MgPbO3 (R3c) | r2SCAN shifted to the HSE06 gap | calculated onset–gap separation (E_onset − E_gap) 0.14 eV | direct optical absorption onset E_onset at 10 μm⁻¹ 2.86 eV | α_dir(589 nm) 0.26 per μm | photovoltaic efficiency limit of a 0.5 μm film from direct optical transitions 17.1 %
Tl3PaF7 (Cm) | r2SCAN shifted to the HSE06 gap | calculated onset–gap separation (E_onset − E_gap) 0.06 eV | direct optical absorption onset E_onset at 10 μm⁻¹ 6.10 eV | α_dir(589 nm) 1.3 per μm | photovoltaic efficiency limit of a 0.5 μm film from direct optical transitions 17.5 %
Fe3O5B ludwigite (Pbam) | r2SCAN+U shifted to the HSE06 gap | calculated onset–gap separation (E_onset − E_gap) 0.00 eV | direct optical absorption onset E_onset at 10 μm⁻¹ 1.80 eV | α_dir(589 nm) 2.6 per μm | photovoltaic efficiency limit of a 0.5 μm film from direct optical transitions 26.4 %
NaCeTiO4 (P4/nmm) | r2SCAN+U shifted to the HSE06 gap | calculated onset–gap separation (E_onset − E_gap) 0.31 eV | direct optical absorption onset E_onset at 10 μm⁻¹ 5.67 eV | α_dir(589 nm) 0.15 per μm | photovoltaic efficiency limit of a 0.5 μm film from direct optical transitions 12.9 %